Computed values

HSE06 predicts that a (20$\bar{1}$)-oriented surface of Sc$_2$Si$_9$B$_{36}$C (Cm) (a half-occupied layer of Sc termination above Si$_3$B$_3$C, from the bulk band edges) has an electron affinity of 4.12 eV.